DFT results

[r2SCAN+rVV10] amorphous Si4O5N2 network, reaction Si-N + HBr → Si-Br + H-N of one molecule with one Si-N bond, at one 1.75 Å bond picked for a low transition state, with the attacked Si bonded to 2 O and 2 N, and the leaving N to 3 Si at angles of 115° and 129° to the bond, with the molecule beside it, before it reacts (remark: a learned potential made the glass): Bader charge on the attacked Si atom = 3.17 e, net atomic charge of the leaving N from Bader analysis = -2.30 e, atoms-in-molecules (AIM) net charge of the molecule's bromine = -0.20 e, q_Bader(transferred H) = 0.22 e
[HSE06 hybrid DFT] alpha-alumina [R-3c, #167], gold substituting for aluminum, charge -1, spin 1/2, about C1 symmetry, nucleus: O with 3 Al at 1.77 to 1.88 Å and 1 Au at 2.15 Å, 2.15 Å from the atom with the most spin: p contribution to the site's PAW-sphere spin magnetisation = -0.006 electrons
[rev-vdW-DF2] CH3CH2CH(a) → CH3CH2C(a) + H(a) on the Ir(100) facet (remark: not checked against measurements): ΔrE for separately adsorbed species = -0.82 eV
[ωB97M-V/SMD//B3LYP-D4] the aqueous cleavage of the Hf-O bond of Hf(OH)3-OHf(OH)3 (a cluster model of HfO2) by F⁻, 4 further explicit waters, etchant at 1 mol/L, a path on which the metal first binds the new group (remark: this method missed its lab check; the metal has fewer neighbors than in many solids, so may react far more easily than its film; the metal may hold too few waters; ωB97M-V's barriers on metals are below measured ones; forms with a further bridge, which can be much lower, were left out): gas-phase ΔEel part of the activation Gibbs energy at 25 °C = 41.7 kJ mol⁻¹, implicit solvation term in ΔG‡ (25 °C) = 10.0 kJ mol⁻¹, ZPE correction to the activation free energy at 25 °C = 1.1 kJ mol⁻¹, thermal enthalpy part of the Gibbs energy barrier at 25 °C = -3.5 kJ mol⁻¹, ΔG‡ − ΔH‡ at 25 °C (entropic term, −TΔS‡) = 8.1 kJ mol⁻¹
[PBEsol on r2SCAN geometries] vanadium aluminum carbide [P6_3/mmc, #194], vacancy-assisted bismuth migration, on Al's site, paired with a vacancy of Al (remark: not checked against measurements; may not be converged with the cell's size): solute–vacancy binding enthalpy at 0 K (positive when the pair is bound) = 0.63 eV
[r2SCAN on HSE06 geometries] rutile tin dioxide, pair made of indium substituting for tin and niobium substituting for tin, charge +1, spin 1/2, about Cs symmetry, nucleus: Sn with 6 O at 2.01 to 2.18 Å, 2.18 Å from the atom with the most spin (remark: the isotropic part lacks core polarization): ¹¹⁹Sn isotropic hyperfine parameter = 118 MHz, ¹¹⁹Sn dipolar hyperfine coupling T (A∥ = a_iso + 2T) = 4.82 MHz
[HSE06//r2SCAN+rVV10] initially clean GaAs(110) after adsorption of 11.8 F atoms per nm², reaction F(g) → F(surface), 1.35 nm² cell (remark: r2SCAN+rVV10 missed its lab check on metals; a rebuilt layer, which a real surface needn't reach): ΔEr averaged over coverage from 0 to this value = -4.11 eV
[ωB97M-V/SMD//B3LYP-D4 with no outer waters and a literature proton hydration energy] aqueous equilibrium [Sr(C2H6O7P2)(H2O)5] + 2 H2O ⇌ [Sr(C2H5O7P2)(H2O)7]⁻ + H⁺, ligand, in any protonation state: 1-hydroxyethane-1,1-diphosphonate (remark: this method missed its lab check; the method's mean absolute error on like measurements is 4.1 log units): dissociation constant (pKa, 25 °C) = 10.6, ΔG°_rxn(25 °C) = 60.6 kJ mol⁻¹
[harmonic transition-state theory on r2SCAN+rVV10//rev-vdW-DF2] surface reaction SiClCH3(a) → SiCH3(a) + Cl(a) on the Si termination of HfSi(210) (unit cell axes b < c < a) (remark: the same calculation in rev-vdW-DF2 missed its lab check on barriers; the saddle has no imaginary mode on a rigid slab): 200 °C forward rate constant, log10(k/s⁻¹) = 12.0, 300 °C forward rate constant, log10(k/s⁻¹) = 12.1, 400 °C forward rate constant, log10(k/s⁻¹) = 12.2, log10 of the reverse rate constant in s⁻¹ at 300 °C, per site at unit coverages = 12.0
[r2SCAN meta-GGA] amorphous Ga-Zn-O with Ga:Zn = 2:1, Ga atom (bonded to 4 O; 3.75 Å from the defect) at an O vacancy holding two H (charge 0; as two H on metals; the missing O was bonded to 3 Ga; nearest metals Ga at 1.8 Å, Ga at 2.1 Å, Ga at 2.2 Å, Zn at 3.4 Å and Ga at 3.5 Å) (remark: such values missed their lab check; a learned potential made the glass): ⁷¹Ga quadrupole coupling constant (C_Q) = 24.8 MHz, EFG asymmetry parameter η = 0.85
[r2SCAN meta-GGA] hydrogen-terminated silicon (100)-(2×1) with singly capped dimer atoms and 5.1 × 10¹⁴ cm⁻² of iodine in place of hydrogen, recoil ejection of I from the surface, kick along the outward normal to the I atom, which has 1 I-Si bond to the surface and is outermost, 1.18 nm² cell at 0 K (remark: this method missed its lab check on differences between elements' cohesive energies): neutral I removal energy at frozen geometry = 2.90 eV
[r2SCAN on HSE06 geometries] gallium phosphide, pair made of cadmium substituting for gallium and magnesium substituting for gallium, charge -1, spin 1/2, about Cs symmetry, nucleus: P with 2 Ga at 2.30 to 2.31 Å, 1 Mg at 2.49 Å and 1 Cd at 2.52 Å, with the most spin: integrated spin magnetization in the atom's Voronoi volume = 0.276 electrons
[r2SCAN with a full core hole] amorphous In-Zn-O with In:Zn = 1:2, O atom (neighbours Zn at 1.90 Å (which has 4 O), Zn at 2.01 Å (5 O), In at 2.10 Å (5 O)), defect-free, quenched sample 1, 1 eV broadening, energy scale calibrated to ZnO's measured peak (remark: such values missed their lab check; a learned potential made the glass): E_onset (O K-edge, σ = 0.25 Mb) = 531.37 eV, spectral centroid Ec of the oxygen K-edge absorption in the range 528 to 548 eV = 538.78 eV, energy of the 1st of 4 peaks in the oxygen K-edge X-ray absorption spectrum = 533.3 eV, E_peak (O K-edge XAS, 2nd of 4 peaks) = 537.7 eV, O K-edge XANES peak position (peak 3 of 4) = 540.1 eV, X-ray absorption peak energy Ep (O K edge, 4th of 4 peaks) = 544.2 eV
[DD-r2SCAN] germanium, pair made of antimony on a lattice site and interstitial fluorine, in its lowest form at each charge: minimum principal component of the elastic dipole tensor for q = 0 (positive = expansive) = 7.7 eV, median of the three elastic dipole tensor eigenvalues for the defect with charge 0 (positive when the crystal tends to expand) = 8.0 eV, maximum eigenvalue of the elastic dipole tensor Pij for q = 0 (positive = expansive) = 8.0 eV
[HSE06+D3(BJ)//r2SCAN+rVV10] isolated Au atom adsorbed on the basal plane of single-layer 1T-HfSe2 (remark: the same calculation in r2SCAN+rVV10 missed its lab check on metal adatoms; the program warned about an electronic state; may depend on the cell and k-mesh): adatom adsorption energy E_ads (gas-phase atom as zero, negative if bound) = -1.411 eV
[LAK on r2SCAN geometries] a-InGaZnO (In:Ga:Zn = 2:3:1), O atom (neighbours Ga at 1.83 Å (which has 4 O), Ga at 1.85 Å (4 O), In at 2.27 Å (6 O); H at 2.21 Å; 2.22 Å from the defect) at interstitial H (charge -1; as H on metal; nearest metals Ga at 1.5 Å, Ga at 2.5 Å, Ga at 2.7 Å, In at 2.9 Å and In at 3.2 Å) (remark: such values missed their lab check; a learned potential made the glass; usually not the lowest form at this charge): ¹⁷O quadrupole coupling C_Q (eQV_zz/h) = 6.99 MHz, EFG asymmetry parameter η = 0.47
[HISS] substitutional F on the O site in amorphous In-Ga-O (In:Ga = 1:1), mean over sites (remark: a learned potential made the glass; not checked against measurements; a lower hop is often missed; one hop doesn't show how mobile it is): smallest single-hop migration energy barrier for F at charge +1 = 1.34 eV
[HSE06 on r2SCAN geometries] amorphous In-Ga-Zn oxide (In:Ga:Zn = 1:2:1), O atom (neighbours Ga at 1.82 Å (which has 4 O), Zn at 1.95 Å (3 O), Ga at 2.07 Å (6 O); 2.59 Å from the defect) at interstitial H (charge -1; as H on metal; nearest metals Ga at 1.6 Å, Zn at 2.2 Å, Zn at 2.6 Å, Ga at 3.1 Å and Ga at 3.2 Å) (remark: such values missed their lab check; a learned potential made the glass; usually not the lowest form at this charge; includes a lasting rearrangement of the glass): ¹⁷O quadrupole coupling C_Q (eQV_zz/h) = 5.60 MHz, EFG asymmetry parameter η = 0.67
[PBEsol ΔSCF on r2SCAN+rVV10 geometries] hydroxylated β-Ga2O3(010) surface with 5.8 terminal and 5.8 bridging OH groups per nm², O atom (in CH3O3S; bonded to S, and to Ga of the surface) of the adsorbed product of the step OH* + MeSO3H → O3SMe* + H2O, coverage 0.73 per nm² (remark: not checked against measurements; the product may have lower forms): core-level shift (CLS) of O 1s with respect to O bound to S in the free methanesulfonic acid molecule = -1.25 eV
[TASK on r2SCAN geometries] P-site-doped InP (F-43m) with 6.1×10²⁰ As atoms per cm³ (3.12% of that sublattice), periodic array of neutral dopants, at the undoped r2SCAN+rVV10 lattice, no spin-orbit coupling (remark: not checked against measurements): number of free charge carriers in the host bands per impurity atom = 0.00
[LAK on r2SCAN geometries] P-4m2 InAlP2 with 3.4×10²⁰ Si atoms/cm³ occupying 3.12% of the Al positions, ordered alloy, periodic array of neutral dopants, at the undoped r2SCAN lattice, no spin-orbit coupling (remark: not checked against measurements): free-electron density normalized to the dopant density (n/N_dop) = 1
[r2SCAN+rVV10] a single Pd adatom at a B step (with a triangular microfacet) of Al(111) (remark: the adatom is metastable, as it's lower once it enters or rearranges the surface): E_step − E_terrace (adatom at the lower step edge) = -0.960 eV
[r2SCAN ΔSCF on r2SCAN+rVV10 geometries] a-Ta2O5 (4.7 OH/nm²), surface Ta atom (bonded to 5 O, and to Cl of the adsorbate; 1.9 Å below the adsorbate-free surface's top heavy atom) beside reacted SiH2Cl2 (split into ClH2Si (on O) and Cl (on Ta)), coverage 0.79 per nm² (remark: its lab check passed, but had no case like this; one small patch, and a learned potential made the glass; the surface is metastable, as it has a lower form; other products may be lower; less sure for a transition metal in a compound): Ta 4f7/2 BE shift from the substrate signal = -0.15 eV, initial-state Ta 4f7/2 chemical shift referenced to the substrate signal = -0.23 eV, final-state component of the Ta 4f7/2 CLS (referenced to the substrate line) = 0.08 eV
[DD-PBE0 on HSE06 geometries] monoclinic HfO2 [P21/c], Nb on Hf's site next to Zr on Hf's site, charge 0, spin 1/2, about C1 symmetry, nucleus: Hf with 7 O at 2.05 to 2.24 Å, 3.39 Å from the atom with the most spin: integrated spin magnetization in the atom's Voronoi volume = 0.005 electrons
[PBE0-D3(BJ)/SMD//B3LYP-D4 with no outer waters and a literature proton hydration energy] acid dissociation [Mn(CH2N5)(H2O)5]⁺ ⇌ [Mn(CH2N5)(OH)(H2O)4] + H⁺ in water, ligand, in any protonation state: 5-aminotetrazolate (remark: the same calculation in ωB97M-V/SMD missed its lab check; the method's mean absolute error on like measurements is 4.1 log units): dissociation constant (pKa, 25 °C) = 14.4
[DD-RSH-CAM] zinc-blende ZnS, germanium substituting for sulfur: (+/0) level relative to the valence band maximum = 1.79 eV, (+/0) level's depth below the conduction band minimum = 2.31 eV, (0/-) level relative to the valence band maximum = 2.51 eV, (0/-) level's depth below the conduction band minimum = 1.59 eV, (-/2-) level relative to the valence band maximum = 3.24 eV, (-/2-) level's depth below the conduction band minimum = 0.85 eV
[r2SCAN ΔSCF on r2SCAN+rVV10 geometries] pristine MgO(100), surface O atom (bonded to 5 Mg, and to Cl of the adsorbate; 0.2 Å above the adsorbate-free surface's top heavy atom) beside intact adsorbed ClF3, coverage 0.71 per nm² (remark: its lab check passed, but had no case like this; at best metastable, as a reacted form is lower): initial-state O 1s chemical shift referenced to the substrate signal = 1.97 eV
[r2SCAN+rVV10] amorphous GeSe network, reaction Ge-Se + H2O → Ge-OH + H-Se of one molecule with one Ge-Se bond, at one 2.37 Å bond picked as typical, with the attacked Ge bonded to 2 Se and 2 Ge, and the leaving Se to 2 Ge at an angle of 107° to the bond (remark: this method missed its lab check on reaction energies; a learned potential made the glass): ΔrE relative to the infinitely separated molecule and glass, negative if exoergic = 0.95 eV
[HISS] aluminum nitride, pair made of gallium substituting for aluminum and a vacant aluminum site, net spin 1 μB at charge -2 and 0 μB at charge -3, in a metastable form at charge -2: mass-weighted displacement ΔQ between charge states -2 and -3 = 1.62 amu^½ Å, maximum ionic displacement between the -2 and -3 charge states = 0.13 Å
[ωB97X-D3(BJ)] gaseous GeCl(OH)3: magnitude of the dipole moment = 1.67 D
[r2SCAN meta-GGA] a-InGaZnO (In:Ga:Zn = 1:1:2), Zn atom (bonded to 4 O; 3.46 Å from the defect) at an O vacancy holding one H (charge +1; as H on metal; the missing O was bonded to 2 Ga and 1 Zn; nearest metals Ga at 1.7 Å, Zn at 2.1 Å, Ga at 2.4 Å, Zn at 3.5 Å and Zn at 3.6 Å) (remark: such values missed their lab check; a learned potential made the glass): ⁶⁷Zn quadrupole coupling C_Q (eQV_zz/h) = -11.5 MHz, EFG asymmetry parameter η = 0.84
[HISS + one-dimensional multiphonon theory with HSE06 coupling] monoclinic ZrO2 [P21/c], interstitial O, net spin 1 μB at charge -1 and 0 μB at charge -2 (remark: one charge is never the lowest (negative U); such values missed their lab check badly, and real capture can be far faster): direct non-radiative multiphonon capture cross-section for electrons at 300 K, defect initially in charge state -1 = 6e-20 cm²